DFT results

Formula & Space group & Functional & Largest spin moment on one atom [μB] \\
\hline
Ti₂Cl₃I₃ & Amm2, orthorhombic & LDA & 0.000 \\